When NaAsS2 (R-3m) is calculated with vdW-DF-cx (remark: without LO-TO splitting), the top zone-centre optical mode is 284 1/cm.